Calculated properties

Q: What does r²SCAN+rVV10 give for Zr2GaTe (Cmcm)?
A: The interband ε2 (0.5 eV) is 18, the interband ε2 (0.75 eV) is 21, the interband ε2 (1 eV) is 22, the interband ε2 (1.25 eV) is 24, the interband ε2 (1.5 eV) is 20 and the interband ε2 (2 eV) is 13.

Task: estimate the DFT (r2SCAN) result for trigonal La₂Mg₁₂In₇ (#147).
Answer: elastic constant (C11) 64.6 GPa, elastic constant (C12) 39.9 GPa, elastic constant (C13) 32.2 GPa, elastic constant (C33) 70.5 GPa, elastic constant (C44) 21.5 GPa and elastic constant (C14) -9.0 GPa